YCaLiF6 (P3) was studied in HISS, where its calculated smallest direct gap equals 11.62 eV, its shear modulus (Hill average) equals 43.17 GPa, its Young's modulus (Hill average) equals 110.7 GPa, its elastic constant C11 equals 119.6 GPa, its elastic constant C12 equals 54.47 GPa and its elastic constant C13 equals 63.35 GPa. GaScN2 (Amm2) was studied in vdW-DF3-opt2, where its calculated smallest direct gap equals 0.851 eV.